First-principles data

DFT-PBEsol predicts that Ga2Si2O7 in Fd-3m has a B_0 of 259 GPa.

MACE-MPA-0 (machine-learned potential) predicts that indium gallium aluminum nitride (InGaAl2N4) in Amm2 (biaxial ε_∥ = -1.5%, (001) plane) has an average volume per atom of 11.9 Å³ per atom.